r2SCAN run on fergusonite LaNbO4 in C2/c finished: total magnetic moment per atom = 0.00 Bohr magnetons per atom
r2SCAN run on samarium pyrogermanate in C2/m, #12 (remark: 4f moments left out) finished: total magnetic moment per atom = 0.00 Bohr magnetons per atom
r2SCAN run on Zr3Mn2Ga6 in Pmmn, #59 finished: total magnetic moment per atom = 0.00 Bohr magnetons per atom
r2SCAN run on Co2Al in P-3m1, #164 finished: total magnetic moment per atom = 0.96 Bohr magnetons per atom
r²SCAN+rVV10 run on high-temperature germanium diselenide finished: total magnetic moment per atom = 0.00 Bohr magnetons per atom
HSE06 run on sodium hexafluorotitanate in P321, #150 finished: total magnetic moment per atom = 0.00 Bohr magnetons per atom
r2SCAN run on strontium triarsenide in C2/m, #12 finished: total magnetic moment per atom = 0.00 Bohr magnetons per atom
r²SCAN+D4 run on Bi2O2BrCl in P4/nmm finished: total magnetic moment per atom = 0.00 Bohr magnetons per atom
r2SCAN run on RbNa2NbO4 in P21/m, #11 finished: total magnetic moment per atom = 0.00 Bohr magnetons per atom
r²SCAN+U run on CaLaCrMoO6 in Pc finished: total magnetic moment per atom = 0.10 Bohr magnetons per atom
r²SCAN+rVV10 run on ZnGa2TeSe3 in P2/m finished: total magnetic moment per atom = 0.00 Bohr magnetons per atom
vdW-DF-cx run on Sr2PtGa in R3m finished: total magnetic moment per atom = 0.00 Bohr magnetons per atom